Simulation summary

Substitutional As on the Ga site (AsGa) in beta-gallia (charge 0, on the Ga site with 6 O at 1.94 to 2.07 Å, atom: O with 3 Ga at 1.84 to 1.97 Å and 1 As at 2.38 Å, 2.4 Å from the defect) was studied in r2SCAN ΔSCF (remark: such values missed their lab check), where its core-level O 1s binding-energy shift (relative to the same site in the perfect crystal) equals -0.53 eV, its core-level O 1s binding-energy shift (relative to the mean over O's sites in the perfect crystal) equals -0.43 eV, its initial-state part of the O 1s shift (relative to the same site in the perfect crystal) equals -0.42 eV and its final-state (screening) part of the O 1s shift (relative to the same site in the perfect crystal) equals -0.11 eV.
Within HSE06 on r2SCAN geometries, an In atom (neighbours O at 2.10, 2.15, 2.17, 2.20, 2.21 and 2.21 Å; nearest metal Zn at 2.93 Å; 4.2 Å from the defect) at interstitial H (charge 0; as H on metal; nearest metals Zn at 1.7 Å, In at 2.6 Å, In at 2.7 Å, Zn at 3.0 Å and Ga at 3.0 Å) in amorphous In-Ga-Zn oxide (In:Ga:Zn = 3:1:2) (remark: a learned potential made the glass; the structure isn't a minimum in HSE06; this form is never the stable one in HSE06) is found to have a net s spin on the atom (in its PAW sphere) of 0.001 electrons, a net p spin on the atom (in its PAW sphere) of 0.002 electrons and a net d spin on the atom (in its PAW sphere) of 0.001 electrons.
the elementary step SiH2Cl2* + * → SiHCl2* + H* on Mo(111) was studied in harmonic transition-state theory on optB88-vdW//rev-vdW-DF2 (remark: the same calculation in rev-vdW-DF2 missed its lab check on barriers; it probably has a faster way to split), where its log10 of the forward rate constant in s⁻¹ (200 °C) equals 12.7, its log10 of the forward rate constant in s⁻¹ (300 °C) equals 12.8, its log10 of the forward rate constant in s⁻¹ (400 °C) equals 12.8, its log10 of the backward rate constant in s⁻¹ (300 °C, per site at unit coverages) equals 5.1 and its log10 of the reaction probability per collision from the gas (300 °C) equals 0.0.
Substitutional C on the O site (CO) in ordered Hf0.5Zr0.5O2 (space group #7) (polar orthorhombic phase, Hf and Zr in alternate (001) planes, charge +3, spin 1/2, on the O site with 2 Hf and 2 Zr at a mean 2.19 Å, about C1 symmetry, nucleus: O with 1 C at 1.38 Å, 2 Zr at 2.16 to 2.48 Å and 1 Hf at 2.29 Å, 1.38 Å from the atom with the most spin) was studied in PBEsol on HSE06 geometries, where its isotropic ¹⁷O hyperfine coupling a equals -3.47 MHz, its axial ¹⁷O hyperfine coupling b (A∥ = a + 2b) equals -14.5 MHz, its quadrupole coupling eQVzz/h of ¹⁷O equals -6.05 MHz and its net spin on the atom (in its Voronoi cell) equals 0.092 electrons.
Within r2SCAN meta-GGA, an O atom (bonded to 1 In, 1 Ga and 2 Zn; to 1 Ga and 2 Zn without the defect; 2.69 Å from the defect) at interstitial H (charge -1; as H on metal; nearest metals Zn at 1.6 Å, In at 1.9 Å, Zn at 2.9 Å, In at 3.1 Å and Ga at 3.2 Å) in amorphous InGaZnO4 (cooled at 270 K/ps) (remark: not checked against measurements; a learned potential made the glass; usually not the lowest form at this charge; without the cell's charged background, about 0.2 eV higher per unit of positive charge; with the core hole its sign may differ) is found to have an initial-state O 1s binding-energy shift (relative to its element's mean in the defect-free film) of -0.31 eV and an initial-state O 1s binding-energy shift (relative to the same atom without the defect) of -0.33 eV.
the GeF⁺ + I + 2e⁻ channel in electron ionization of gaseous GeFI was studied in ωB97M-V//ωB97X-D3(BJ) (remark: not checked against measurements), where its thermochemical threshold energy at 0 K equals 10.19 eV.
gaseous GeH(vinyl) (name: hydrido(vinyl)germanium) was studied in PBE0-D3(BJ)//ωB97X-D3(BJ) (remark: not checked against measurements), where its vertical ionization energy equals 8.66 eV, its adiabatic ionization energy (the cation is rearranged) equals 7.17 eV, its vertical electron affinity equals 0.96 eV, its adiabatic electron affinity equals 1.06 eV and its anion vertical detachment energy equals 1.07 eV.
Within HSE06 hybrid DFT, substitutional S on the O site (SO) in monoclinic hafnium dioxide (space group #14) (charge +3, spin 1/2, on the O site with 3 Hf at a mean 2.08 Å, about C1 symmetry, nucleus: Hf with 7 O at 2.09 to 2.25 Å and 1 S at 2.61 Å, 2.61 Å from the atom with the most spin) (remark: this charge is never the stable one; the isotropic part lacks core polarization) is found to have an isotropic ¹⁷⁷Hf hyperfine coupling a of -9.89 MHz and an axial ¹⁷⁷Hf hyperfine coupling b (A∥ = a + 2b) of 0.59 MHz.
dissociative electron capture by gaseous GeCl2 to give GeCl⁻ and atomic chlorine was studied in PBE0-D3(BJ)//ωB97X-D3(BJ) (remark: not checked against measurements), where its thermochemical threshold energy at 0 K equals 2.74 eV.
Within PBE0-D3(BJ)//ωB97X-D3(BJ), the gas-phase protolysis Pt(CH3)2(cod) + CH3OH → Pt(CH3O)(CH3)(cod) + CH4 (cod: 1,5-cyclooctadiene) (remark: the same calculation in ωB97M-V missed its lab check on activation energies) is found to have an activation enthalpy at 298 K (from separated reactants, singlet path) of 115.5 kJ/mol.
the gas-phase dissociation ZnEt2(thf) → ZnEt2 + THF (thf: tetrahydrofuran) was studied in r2SCAN-D4//ωB97X-D3(BJ) (remark: not checked against measurements), where its bond dissociation energy at 0 K equals 0.33 eV.
A lanthanum–oxygen divacancy (VLa–VO) in A-lanthanum(III) oxide (in its lowest form at each charge) was studied in HSE06 hybrid DFT (remark: not checked against measurements), where its relaxation volume (charge -1, Fermi level at the valence band top) equals 9.4 Å³, its relaxation volume (charge -1, Fermi level at the conduction band bottom) equals 8.5 Å³, its slope of the formation energy with tensile biaxial strain in the (001) plane (charge -1, Fermi level at the valence band top) equals -72 meV/%, its slope of the formation energy with tensile strain under uniaxial stress along [100] (charge -1, Fermi level at the valence band top, minimum over orientations) equals -16 meV/% and its slope of the formation energy with tensile strain under uniaxial stress along [100] (charge -1, Fermi level at the valence band top, maximum over orientations) equals -5 meV/%.
Within rev-vdW-DF2, CH3N(CH3)NH/HfN(100) with mixed Hf/N termination (remark: the program warned about an electronic state) is found to have a net Bader charge on the adsorbate of -0.69 e, a work function change on adsorption (one adsorbate per 1.03 nm²) of -0.37 eV and a highest harmonic wavenumber of the adsorbate of 3311 cm-1.
bond cleavage in gaseous MoFCl3⁻ yielding MoFCl2⁻ and a neutral Cl atom was studied in ωB97M-V//ωB97X-D3(BJ) (remark: not checked against measurements), where its dissociation energy at 0 K equals 3.92 eV.
wurtzite-type AlN with scandium on 50% of the cation sites, filling adjoining basal planes sequentially (stress-free, Al24Sc24N48 cell, single domain) was studied in GGA-PBEsol, where its piezoelectric constant e33 equals 1.93 C/m², its piezoelectric constant e31 equals -0.58 C/m², its piezoelectric constant e15 equals -0.31 C/m² and its piezoelectric constant e31,f of a clamped film equals -1.86 C/m².
Ti at the coincidence interface of Mo(110) with N-terminated TiN(111) (one solute atom per 0.98 nm², matched at 14:13 surface cells, rotated by 0.8°, TiN strained by 0.2% and -2.7%) was studied in r2SCAN meta-GGA (remark: this method missed its lab check; an idealized interface, with no sites tried inside the TiN; the fracture surfaces are metastable), where its Rice-Wang change in the work of separation per solute atom (negative if embrittling) (solute on the Mo fracture surface) equals 1.12 eV and its change in the work of separation per area (solute on the Mo fracture surface) equals 0.18 J/m².